Calculated properties

According to r2SCAN-D4//ωB97X-D3(BJ), gaseous B(OiPr)3 (name: triisopropoxyborane) (remark: not checked against measurements) has an IE_v of 9.08 eV and an adiabatic ionization potential with rearrangement of the cation of 8.54 eV. According to scalar-relativistic Hartree-Fock, an isolated pair of neutral Li and Pt atoms (lowest electronic state found, classical scattering by the repulsive part of the potential, by centre-of-mass energy) (remark: not checked against measurements) has an elastic momentum-transfer cross section Q_m at 100 eV of 2.11 Å², an elastic momentum-transfer cross section Q_m at 300 eV of 1.16 Å², an elastic momentum-transfer cross section Q_m at 1000 eV of 0.534 Å² and an elastic momentum-transfer cross section Q_m at 3000 eV of 0.227 Å².